RhP3 (Im-3): calculated and measured properties

Lattice constant a: expt.: 7.995 Å (skutterudite, 298 K); 7.991 Å (skutterudite, 298 K); 7.996 Å (D02, powder, X-ray diffraction) | calculated: r²SCAN 8.027 Å
Density: expt.: 5.05 g/cm³ (skutterudite, 298 K, X-ray density) | calculated: r²SCAN 5.03 g/cm³; GGA-PBE 4.97 g/cm³